amorphous InGaZnO4 of low density (5.24 g/cm³), O atom (bonded to 2 Ga and 1 Zn; 2.72 Å from the defect) at an O vacancy holding one H (charge +1; as H on metal; the missing O was bonded to 2 Ga and 1 Zn; nearest metals Ga at 1.7 Å, Ga at 1.8 Å, Zn at 3.4 Å, Ga at 3.9 Å and In at 3.9 Å) / LAK on r2SCAN geometries (remark: such values missed their lab check; a learned potential made the glass) / ¹⁷O quadrupolar coupling constant C_Q: 4.34 MHz